Calculated properties

wurtzite AlN in P63mc, Li on Al's site, charge 0, spin 1, about Cs symmetry, nucleus: N with 3 Al at 1.89 to 1.91 Å and 1 Li at 2.20 Å, with the most spin, mean of 2 alike | r2SCAN on HSE06 geometries (remark: in a test radical the isotropic part was over 25% off the all-electron value) | a$_{iso}$(¹⁴N) 19.7 MHz | axial part b of the ¹⁴N hyperfine interaction (A∥ = a$_{iso}$ + 2b) 15.9 MHz